DFT results

## Sc2In2AlN5 (R3m, #160), at 8 GPa
PBEsol results
lowest ω_opt(Γ) (< 0 if imaginary): 90.87 cm^-1
average high-frequency dielectric constant: 8.370
orientationally averaged refractive index in the long-wavelength limit: 2.893
linear birefringence (e-ray index minus o-ray index): -0.040

## RbRhTe2 (R-3m)
r2SCAN results
ΔEf: -0.7 eV per atom

## LiCuIn2Se4 (I-42m)
PBEsol results
shear modulus (VRH average): 18.12 GPa
modulus of elasticity (Hill average): 48.15 GPa
elastic modulus C11: 62.80 GPa
elastic modulus C12: 40.78 GPa
elastic modulus C13: 38.94 GPa
elastic modulus C33: 58.14 GPa

## cristobalite-type BPO4, at 12 GPa
PBEsol results
theoretical band gap: 7.8 eV

## LaLu5Bi2O6 (Cm, #8)
HSE06 results
remark: doubtful: the cell and its end members may not have kept one structure
mixing energy relative to La3BiO3 and Lu3BiO3 in the C2/m structure: 23.88 meV per atom

## ZrRuTe (F-43m)
PET-OMat-S (machine-learned potential) results
remark: without LO-TO splitting
highest optical phonon frequency at Γ: 204 cm^-1

## BaHgGa2Al (I-4m2)
HSE06 results
lowest ω_opt(Γ) (< 0 if imaginary): 55.91 cm^-1

## CsInS2 (R-3m)
PBEsol results
ΔEf: -0.9 eV per atom

## Ba2RuAlO6 (Fm-3m)
LDA results
remark: not the ground state; doubtful: it includes the strain energy of another functional's geometry
ΔEf: -2.6 eV per atom

## YZnAsO (R-3m, #166)
PBEsol results
remark: without LO-TO splitting
highest optical phonon frequency at Γ: 455 cm^-1

## Zr2Te3SeCl4 (Cm, #8), [100], [010] shear strain component = +3%
PBEsol results
remark: doubtful: it relaxed to a cell whose proportions differ from the given one's by over 8%; without LO-TO splitting
highest optical phonon frequency at Γ: 280 cm^-1

## SrMgS2 (P4/mmm, #123)
r2SCAN results
theoretical minimum direct band gap: 2.296 eV

## AgCu2SbTe4 (I-42m, #121)
rev-vdW-DF2 results
density of states within about 0.2 eV of the Fermi energy: 0.395 states/eV per atom

## Ca2AlSbO6 (C2/m, #12)
PBEsol results
remark: without LO-TO splitting
highest optical phonon frequency at Γ: 773 cm^-1

## FeRhF6 (R-3, #148)
HSE06 results
volume: 13 Å^3/atom

## CsScC2S6 (R-3, #148)
PBEsol results
hole effective mass (harmonic mean over directions): 1.206 m_0
shear modulus (VRH average): 8.62 GPa
modulus of elasticity (Hill average): 23.16 GPa
elastic modulus C11: 43.94 GPa
elastic modulus C12: 14.54 GPa

## HfTa2NbC4 (Pmm2, #25)
PET-OMAD-S (machine-learned potential) results
shear modulus (VRH average): 156.9 GPa
modulus of elasticity (Hill average): 396.6 GPa
Voigt-Reuss-Hill Poisson ratio ν_VRH: 0.264
polycrystalline P-wave velocity: 6.234 km/s
transverse wave speed cT in a polycrystalline solid: 3.532 km/s
Debye temperature from elastic constants: 522.0 K

## Rb2AuCuSe2 (C2/m, #12)
PBEsol results
electron effective mass m*: 0.32 m_0

## NaPtPS4 (I4/mcm, #140)
LDA results
volume: 21 Å^3/atom

## AgZn2AlSe4 (I-42m)
PBEsol results
remark: doubtful
average high-frequency dielectric constant: 7.538
orientationally averaged refractive index in the long-wavelength limit: 2.745

## Zn7S3Te4 (Imm2, #44), [001], [100] shear strain component = +4.5%
Stillinger-Weber (force field) results
strain-induced change in total energy: 5.653 meV per atom
τ: 1.619 GPa

## LiVO3 (Cm)
PBEsol results
ΔEf: -2.3 eV per atom

## PbGe2 (I4_1/amd, #141)
vdW-DF-C09 results
density of states within about 0.2 eV of the Fermi energy: 0.175 states/eV per atom

## Mg2Co3In (Cmmm, #65)
PBEsol+SOC results
theoretical band gap: 0.0 eV